Calculations on Ti4Zn2N (space group Fd-3m) with r2SCAN meta-GGA yield an absorption of a small sphere in water (400 to 700 nm) of 14 μm²/μm³ and an absorption of a small sphere in water (700 to 1350 nm) of 5.1 μm²/μm³.